PET-OMat-S (machine-learned potential) gives trigonal Mo$_{2}$ZrSi$_{3}$C$_{6}$ (space group P3m1) a C$_{11}$ of 287.1 GPa, a C$_{12}$ of 114.0 GPa, a C$_{13}$ of 127.0 GPa, a C$_{33}$ of 403.9 GPa and a C$_{44}$ of -43.53 GPa. PET-MAD-S 1.6 (machine-learned potential) predicts that K2N2Ti (space group P-3m1, trigonal) has a C$_{11}$ of 140.8 GPa, a C$_{12}$ of 32.58 GPa, a C$_{13}$ of 0.16 GPa, a C$_{33}$ of 0.78 GPa and a C$_{44}$ of 0.26 GPa. r2SCAN meta-GGA gives rhombohedral La$_{2}$Mg$_{3}$O$_{6}$ (space group R3m) (remark: doubtful: the cell is unstable against strain in DFT) a C$_{11}$ of 127.9 GPa, a C$_{12}$ of 99.07 GPa, a C$_{13}$ of 77.64 GPa, a C$_{33}$ of 184.8 GPa and a C$_{44}$ of 10.94 GPa. vdW-DF2 predicts that bcc uranium metal (remark: doubtful: the cell is unstable against strain in DFT) has a C$_{11}$ of 32.27 GPa, a C$_{12}$ of 115.1 GPa and a C$_{44}$ of 31.04 GPa. r²SCAN+D3(BJ) gives tetragonal Ta$_{4}$Ti$_{4}$TeSe$_{3}$ (space group I4mm) (using the Hf$_{4}$Ta$_{4}$TeSe$_{3}$ cell parameters) (remark: doubtful) a C$_{11}$ of 180.1 GPa, a C$_{12}$ of 30.05 GPa, a C$_{33}$ of 26.74 GPa, a VRH Poisson's ratio of 0.155, a polycrystalline longitudinal elastic wave velocity v$_{l}$ of 3.135 km s⁻¹ and a Debye temperature Θ$_{D}$ from the average sound velocity of 238.8 K. r2SCAN meta-GGA gives hexagonal AuNaSe (space group P6$_{3}$/mmc) a C$_{11}$ of 93.53 GPa, a C$_{12}$ of 98.71 GPa, a C$_{13}$ of 14.25 GPa, a C$_{33}$ of 33.80 GPa and a C$_{44}$ of 7.49 GPa. HSE06 hybrid DFT gives LaPb (space group Pm-3m) (remark: doubtful: the cell is unstable against strain in DFT) a C$_{11}$ of -34.14 GPa, a C$_{12}$ of 90.87 GPa and a C$_{44}$ of -32.75 GPa. r2SCAN meta-GGA predicts that tetragonal BiY$_{2}$S$_{2}$ (space group I4/mmm) (remark: doubtful: the cell is unstable against strain in DFT) has a C$_{11}$ of 46.11 GPa, a C$_{12}$ of 57.28 GPa, a C$_{13}$ of 22.91 GPa, a C$_{33}$ of 49.00 GPa and a C$_{44}$ of -10.95 GPa.